Computed values

formula & space group & functional & volume at 300 K with vibrations by r2SCAN [Å³ per atom] \\
\hline
hexagonal NiLaP & P6$_{3}$/mmc & r2SCAN, at 300 K with vibrations & 19.37 \\